DFT results

tantala (Cmmm, orthorhombic), biaxial ε_∥ = -1.6%, (001) plane / PBEsol / strain energy E_s: 13.78 meV atom⁻¹ / mean in-plane stress (negative in compression): -10.45 GPa
InGaPSb (P3m1, trigonal), biaxial ε_∥ = -0.5%, (0001) plane / PET-OMat-S (machine-learned potential) / strain energy E_s: 0.504 meV atom⁻¹ / mean in-plane stress (negative in compression): -0.575 GPa
tetragonal lithium indium oxide, biaxial ε_∥ = +1.2%, (001) plane / PET-OMat-S (machine-learned potential) / strain energy E_s: 2.125 meV atom⁻¹ / mean in-plane stress (negative in compression): 2.477 GPa
MgZn5O6 (P31m, trigonal), biaxial ε_∥ = +1%, (10-10) plane / PBE / strain energy E_s: 1.319 meV atom⁻¹ / mean in-plane stress (negative in compression): 1.836 GPa
NbTi3O8 (C2/m, monoclinic), biaxial ε_∥ = +2.4%, (100) plane / PET-MAD-S 1.6 (machine-learned potential) / strain energy E_s: 10.36 meV atom⁻¹ / mean in-plane stress (negative in compression): 6.641 GPa
molybdenum diselenide, free-standing 2D crystal, uniaxially strained in-plane by -1.2%, normal to a shortest lattice vector / PBEsol / strain energy E_s: 1.741 meV atom⁻¹ / 2D uniaxial stress σ (positive in tension): -1.411 N/m
Cs4BiTaCl12 (R-3m), -1% biaxial strain in the (0001) plane / PET-MAD-S 1.6+D3(BJ) (machine-learned potential) / strain energy E_s: 0.460 meV atom⁻¹ / mean in-plane stress (negative in compression): -0.245 GPa
wurtzite boron nitride, under uniaxial strain of -2.4% in the [1-100] direction / PET-OMAD-S (machine-learned potential) / strain energy E_s: 9.394 meV atom⁻¹ / σ_uniaxial (tensile > 0): -21.61 GPa
Ag2HgSiO4 (Pc, monoclinic), under uniaxial strain of +0.8% in the [010] direction / SevenNet-l3i5 (machine-learned potential) / strain energy E_s: 0.148 meV atom⁻¹ / σ_uniaxial (tensile > 0): 0.396 GPa
ordered WGe0.5Si1.5 (Cm, monoclinic), (001)-plane biaxial strain: -3.6%, cell clamped out of plane / MACE-MPA-0 (machine-learned potential) / strain energy E_s: 82.79 meV atom⁻¹ / mean in-plane stress (negative in compression): -28.68 GPa
Sr2TiSnO6 (I4/m, tetragonal), +3% [001] uniaxial strain, lateral dimensions fixed / PBE / strain energy E_s: 8.980 meV atom⁻¹ / σ_uniaxial (tensile > 0): 7.356 GPa
K2NiF4-type Sr2MoO4, biaxial ε_∥ = +1.6%, (100) plane / SevenNet-l3i5 (machine-learned potential) / strain energy E_s: 5.494 meV atom⁻¹ / mean in-plane stress (negative in compression): 3.565 GPa
TeI, sheet, +1.5% biaxial strain in its plane / PET-MAD-S 1.6 (machine-learned potential) / strain energy E_s: 1.243 meV atom⁻¹ / mean normal membrane stress (tension positive): 0.245 N/m
Ti3GeO8 (Cm), +3% biaxial strain in the (100) plane / rigid-ion Morse (force field) / strain energy E_s: 18.90 meV atom⁻¹ / mean in-plane stress (negative in compression): 8.808 GPa
InGaAlAs3 (Cm, monoclinic), under uniaxial strain of -0.5% in the [001] direction / GFN1-xTB (tight binding) / strain energy E_s: 0.075 meV atom⁻¹ / σ_uniaxial (tensile > 0): -0.207 GPa
zincblende aluminum arsenide, biaxial ε_∥ = -1.5%, (001) plane / PBEsol / strain energy E_s: 3.572 meV atom⁻¹ / mean in-plane stress (negative in compression): -1.687 GPa
Al2Cu (P-3m1, trigonal), (0001)-plane biaxial strain: +2%, cell clamped out of plane / EAM (force field) / strain energy E_s: 9.645 meV atom⁻¹ / mean in-plane stress (negative in compression): 5.270 GPa
titanium aluminide (P2/m, monoclinic), +4.5% [001]/[010] shear strain / PET-MAD-S 1.6 (machine-learned potential) / strain energy E_s: 7.844 meV atom⁻¹ / shear stress component: 3.471 GPa
BaSrHf2O6 (P4/mmm, tetragonal), biaxial ε_∥ = -0.8%, (001) plane / PET-MAD-S 1.6 (machine-learned potential) / strain energy E_s: 2.290 meV atom⁻¹ / mean in-plane stress (negative in compression): -3.279 GPa
ScInN2 (P4/mmm), -0.75% uniaxial strain along [001] / PET-OMat-S+D3(BJ) (machine-learned potential) / strain energy E_s: 0.553 meV atom⁻¹ / σ_uniaxial (tensile > 0): -1.920 GPa
Mg2ZnO3 (I4/mmm, tetragonal), under uniaxial strain of -0.8% in the [100] direction / LDA / strain energy E_s: 0.577 meV atom⁻¹ / σ_uniaxial (tensile > 0): -2.497 GPa
silica (P213, cubic), under uniaxial strain of -2.4% in the [110] direction / BKS (force field) / strain energy E_s: 2.001 meV atom⁻¹ / σ_uniaxial (tensile > 0): -1.888 GPa
TiSi2O6 (C222, orthorhombic), under uniaxial strain of -0.8% in the [010] direction / PET-OMat-S (machine-learned potential) / strain energy E_s: 0.264 meV atom⁻¹ / σ_uniaxial (tensile > 0): -0.642 GPa
Rb4NCl (C2/m, monoclinic), biaxial ε_∥ = -3.6%, (001) plane / PET-OMat-S (machine-learned potential) (remark: doubtful: it relaxed to a cell whose proportions differ from the given one's by over 8%) / strain energy E_s: 2.365 meV atom⁻¹ / mean in-plane stress (negative in compression): -0.254 GPa
In2AlN3 (Imm2), -3.6% uniaxial strain along [001] / PBEsol / strain energy E_s: 5.546 meV atom⁻¹ / σ_uniaxial (tensile > 0): -3.343 GPa
ordered Mg0.5Zn0.5O (R3m, rhombohedral), biaxial ε_∥ = +1%, (0001) plane / PET-OMat-S+D3(BJ) (machine-learned potential) / strain energy E_s: 1.733 meV atom⁻¹ / mean in-plane stress (negative in compression): 2.349 GPa
tetragonal NaNbO3 (P4/mbm), +0.5% biaxial strain in the (100) plane / PBEsol / strain energy E_s: 0.531 meV atom⁻¹ / mean in-plane stress (negative in compression): 1.776 GPa
HfSSe (P21/m, monoclinic), under uniaxial strain of +1.6% in the [001] direction / LDA / strain energy E_s: 1.916 meV atom⁻¹ / σ_uniaxial (tensile > 0): 2.011 GPa
ordered In0.5Al0.5Sb (P-4m2, tetragonal), +4.5% [001]/[110] shear strain / PET-MAD-S 1.6 (machine-learned potential) / strain energy E_s: 5.790 meV atom⁻¹ / shear stress component: 1.302 GPa
rocksalt sodium bromide, biaxial ε_∥ = -0.75%, (111) plane / PBE+SOC / strain energy E_s: 0.334 meV atom⁻¹ / mean in-plane stress (negative in compression): -0.268 GPa
LiMg2Pt (Fm-3m, cubic), biaxial ε_∥ = +2%, (111) plane / PET-OMAD-S (machine-learned potential) / strain energy E_s: 6.227 meV atom⁻¹ / mean in-plane stress (negative in compression): 3.019 GPa
Bi2MnFeO6 (R3), +2% biaxial strain in the (0001) plane, other dimensions held / MACE-MPA-0 (machine-learned potential) / strain energy E_s: 6.495 meV atom⁻¹ / mean in-plane stress (negative in compression): 4.047 GPa